## initially bare bixbyite-type In2O3(111) after O → 2 Cl exchange at 5.1 O sites per nm², A = 1.78 nm² per surface cell
rev-vdW-DF2//r2SCAN+rVV10 results
remark: a rebuilt layer, which a real surface needn't reach
vacuum potential energy step change from the unmodified surface, relative to the deep-slab potential: 1.56 eV

## initially clean AlN(10-10) with 6.5 adsorbed HF molecules per nm², A = 0.93 nm² per surface cell
rev-vdW-DF2//r2SCAN+rVV10 results
vacuum potential energy step change from the unmodified surface, relative to the deep-slab potential: 2.11 eV

## structurally rearranged NH2- and NH-functionalized amorphous Si3N4 with bromine in place of 0.9 NH2 groups per square nanometer, A = 1.16 nm² per surface cell
rev-vdW-DF2//r2SCAN+rVV10 results
remark: one patch of a glass that a learned potential made
vacuum potential energy step change from the unmodified surface, relative to the deep-slab potential: 0.34 eV

## restructured clean m-HfO2(001) after substituting 2 F for each of 8.5 O atoms per nm², A = 1.05 nm² per surface cell
rev-vdW-DF2//r2SCAN+rVV10 results
remark: a rebuilt layer, which a real surface needn't reach
vacuum potential energy step change from the unmodified surface, relative to the deep-slab potential: 1.21 eV

## initially clean wurtzite ZnO (10-10) with 8.9 O per nm² replaced by F at 2 F per O, A = 1.34 nm² per surface cell
HSE06//r2SCAN+rVV10 results
vacuum potential energy step change from the unmodified surface, relative to the deep-slab potential: 1.92 eV

## rearranged OH-terminated amorphous InGaZnO4 with 5.2 OH/nm² replaced by Br, A = 1.16 nm² per surface cell
HSE06//r2SCAN+rVV10 results
remark: a rebuilt layer, which a real surface needn't reach; one patch of a glass that a learned potential made
vacuum potential energy step change from the unmodified surface, relative to the deep-slab potential: 0.98 eV

## Si(110):H (one H per top Si atom) after 2.4 nm⁻² of the H is displaced by Cl, A = 1.25 nm² per surface cell
rev-vdW-DF2//r2SCAN+rVV10 results
remark: r2SCAN+rVV10 missed its lab check on level shifts
vacuum potential energy step change from the unmodified surface, relative to the deep-slab potential: 0.46 eV

## HCl-adsorbed Ge(100) (θ = 6.3 HCl/nm², clean starting surface: p(2×2), buckled dimers), A = 1.28 nm² per surface cell
rev-vdW-DF2//r2SCAN+rVV10 results
remark: a rebuilt layer, which a real surface needn't reach; r2SCAN+rVV10 missed its lab check on level shifts
vacuum potential energy step change from the unmodified surface, relative to the deep-slab potential: 1.06 eV